BaCaMn2O5 (space group P4/mmm), neutral Mn vacancy, 36-atom cell
functional: HSEsol
remark: not the ground state
total spin magnetic moment of the cell: 25 Bohr magnetons
maximum local spin moment: 3.610 Bohr magnetons

HfMn₃Pt₁₂ (space group P4/mmm), point defect Vac_Pt⁰ (site 2 of 5), 32-site supercell
functional: r2SCAN
remark: doubtful
total spin magnetic moment of the cell: 26.69 Bohr magnetons

coesite (SiO₂) (space group C2/c), point defect Yb_Si (site 1 of 2), 1-in-8 replacement
functional: r2SCAN
total spin magnetic moment of the cell: 2 Bohr magnetons
maximum local spin moment: 1.071 Bohr magnetons

ordered W₀.₅Mo₀.₅S₀.₅Te₁.₅ (space group P3m1), point defect P_S (next to 3 Mo), 1-in-6 replacement
functional: HSE06
remark: doubtful
total spin magnetic moment of the cell: 0.500 Bohr magnetons
maximum local spin moment: 0.115 Bohr magnetons